DFT results

With GGA-PBEsol, we obtain for a (1 0 0)-oriented surface of monoclinic SrIn2I4 [No. 12] (12.2 Å film) an EA of 3.3 eV. Calculations on the (11-20) surface of SrAlSiH [P3m1] (12.6 Å film) with r²SCAN+D3(BJ) yield an EA of 3.3 eV. Calculations on the (001) surface of Li2O [P42/mnm] (10.7 Å film) with optB88-vdW yield an EA of 1.8 eV. With vdW-DF-C09, we obtain for a (0 1 0)-oriented surface of orthorhombic SrCaHgP2 [No. 36] (8.3 Å film) an EA of 1.7 eV. Calculations on a free-standing 2D crystal of monoclinic PbCdI4 [No. 12] (1 layer) with r²SCAN+D3(BJ) yield an EA of 3.7 eV. With HSE06 hybrid DFT, we obtain for a (11-20)-oriented surface of rhombohedral Cd2Hg2STe3 [No. 160] (6.7 Å film) an EA of 4.0 eV. Calculations on the (100) surface of Sn4GeTe5 [I4] (14.7 Å film) with HSEsol (remark: doubtful: the k-mesh, or the interpolation on it, may be too coarse) yield an EA of 3.7 eV. Calculations on a (0 1 0)-oriented surface of monoclinic Sc3NO3 [No. 11] (7.8 Å film) with r²SCAN+D3(BJ)-ATM yield an EA of 2.8 eV. Calculations on a (11-20)-oriented surface of trigonal InZnVF6 [No. 149] (8.0 Å film) with GGA-PBEsol yield an EA of 4.5 eV. Calculations on a (1 1 0)-oriented surface of orthorhombic Zn3S2Se [No. 36] (7.6 Å film) with HSE06 hybrid DFT yield an EA of 3.2 eV. With HSE06 hybrid DFT, we obtain for the (111) surface of Pt3O4 [Pm-3n] (4.8 Å film) (remark: doubtful) an EA of 5.6 eV. Calculations on the (010) surface of In2GaP2Sb [Cm] (4.2 Å film) with SCAN+rVV10 yield an EA of 3.6 eV. With WC, we obtain for a (1 1 0)-oriented surface of orthorhombic KNaPdSe2 [No. 36] (3.6 Å film) an EA of 2.4 eV. With HISS+SOC, we obtain for a free-standing 2D crystal of monoclinic Hf2S3Se [No. 6] (1 layer) an EA of 4.9 eV. Calculations on the (11-20) surface of CdZn3Te4 [R3m] (6.5 Å film) with HLE16 yield an EA of 4.2 eV. Calculations on a (11-20)-oriented surface of rhombohedral CuAlF6 [No. 148] (4.8 Å film) with HSE06 hybrid DFT yield an EA of 9.0 eV.